DFT-PBEsol gives CuCo3 (P-3m1) (+0.75% equibiaxial strain in (11-20)) a lattice constant a of 2.474 Å, a lattice constant c of 16.23 Å, a density of 9.341 g/cm³, a mean distance to the nearest neighbour of 2.426 Å, a shortest distance from Co to its first shell of neighbours of 2.413 Å and a longest distance from Co to its first shell of neighbours of 2.544 Å. MACE-MPA-0 (machine-learned potential) gives MnAgAsS3 (Cc) (remark: not the ground state) a volume of 22 Å³ per atom. PET-MAD-S 1.6 (machine-learned potential) predicts that ZrP2S6 (Fdd2) has a bulk modulus of 11 GPa. DFT-PBE gives VHfH3 (Cmcm) a magnetic moment of 0.1 μB per atom. SevenNet-l3i5 (machine-learned potential) gives PbSiGe2 (P3m1) a volume of 28 Å³ per atom. DFT (LDA) gives SnWMn (P6_3/mmc) a density of states within about 0.2 eV of the Fermi level of 0.834 states/eV per atom, a spin polarisation near the Fermi level of -9.24 % and a largest spin moment on one atom of 2.408 μB. PBE+U gives Cr2IrBa3O9 (P6_3/mmc) a volume of 14 Å³ per atom. rigid-ion Morse (force field) predicts that ZnMg6O7 (R-3m) (-0.5% equibiaxial strain in (11-20)) has an energy relative to the unstrained cell of 0.517 meV/atom and a mean in-plane stress, positive in tension of -1.762 GPa. DFT-PBE gives GaB12C2 (R-3m) (remark: doubtful: it includes the strain energy of another functional's geometry) a formation energy of 0.0 eV per atom. MACE-MPA-0 (machine-learned potential) predicts that ZrSc2BaO6 (R32) has a formation energy of -3.3 eV per atom. DFT (LDA) gives Pb3Ge5 (C222) a density of states within about 0.2 eV of the Fermi level of 0.478 states/eV per atom. DFT (r2SCAN) gives Ni2Co2SiGe (Pm) (remark: doubtful) a volume of 11 Å³ per atom. DFT-PBEsol predicts that GaBNSb (R3m) (pressure: 12 GPa) has a volume of 14 Å³ per atom. SCAN predicts that TiAl2PbO6 (P4/mmm) (in the PbAl2HfO6 lattice) (remark: doubtful) has a hole mass (harmonic mean over directions) of 0.411 m_e. DFT-PBE predicts that TiSiO4 (I-4) (+1% biaxial strain in the (110) plane) (remark: doubtful) has a hole mass (harmonic mean over directions) of 1.671 m_e. DFT-PBE predicts that MgZnO2 (Pmn21) has a volume of 12 Å³ per atom.